DFT (PBEsol) gives SnSrO2 (P2_1/c) a mean distance from Sr to its 6 nearest neighbours of 2.644 Å.
DFT (PBEsol) predicts that MgSrO4 (P2_1/c) has a mean distance from Sr to its 6 nearest neighbours of 2.519 Å.